First-principles data

| Formula | System | Method | Remark | Mole fraction (at the temperature where the vapor pressure is 1 Torr) |
|---|---|---|---|---|
| gaseous AlC9F6H16NO2 in the saturated vapor over solid Al2(C7H10F6NO2)2(Me)4 (C7H10F6NO2 has SMILES COCCNCC([O-])(C(F)(F)F)C(F)(F)F) | molecular solid, P21/c, 2 f.u. per primitive cell, assumed isostructural with the indium analogue | PBE0-D4//rev-vdW-DF2 | the same calculation in rev-vdW-DF2 missed its lab check on differences between like compounds; melting and decomposition are ignored; this method overstates metal-organics' vapor pressures, on average over tenfold | 1 |